First-principles data

Compound; Case; Theory; Remark; Result
an interstitial O2 molecule in amorphous In-Ga oxide (In:Ga = 1:1); mean over sites beside voids; HISS; "a learned potential made the glass; not checked against measurements; only 4 of 8 sites gave a value; it may sooner change its charge at most sites; a lower hop is often missed; one hop doesn't show how mobile it is; the sites that gave a value needn't be typical"; lowest barrier for an elementary O2 migration step at charge 0 2.80 eV
a-InGaZnO4:H_i; mean over 3 sites with 2 In around the hydroxyl's O; HSE06; "a learned potential made the glass; not checked against measurements"; lowest barrier for a single proton hop to another O in the +1 charge state 0.78 eV
O vacancy in amorphous In2O3 (in cells of 150 atoms); site average; HSE06; "a learned potential made the glass; not checked against measurements"; minimum single-hop barrier for vacancy migration, q = +2 0.59 eV
O-vacancy defect in an a-In-W-O film composition of In:W = 5:1 (atomic); site average; r2SCAN; "a learned potential made the glass; not checked against measurements"; minimum single-hop barrier for vacancy migration, q = +2 0.63 eV
single H trapped at an O vacancy in amorphous In–Mg–O with an In:Mg cation ratio of 5:1; site average; HSE06; "a learned potential made the glass; not checked against measurements; in r2SCAN it would probably ionise first at some sites"; minimum one-step diffusion barrier for H hopping between metal neighbors in the +1 charge state 1.22 eV
hydrogen interstitial (H_i) in a-In-Ga-Sn-O with In:Ga:Sn = 1:1:1; site average; HSE06 (relaxed in HSE06); "a learned potential made the glass; not checked against measurements"; lowest barrier for a single proton hop to another O in the +1 charge state 0.80 eV
F_O in amorphous In-Zn oxide (In:Zn = 5:1); site average; DD-PBE0; "a learned potential made the glass; not checked against measurements; a lower hop is often missed; one hop doesn't show how mobile it is; the sites that gave a value needn't be typical"; lowest single-jump migration energy of F (charge +1) 1.55 eV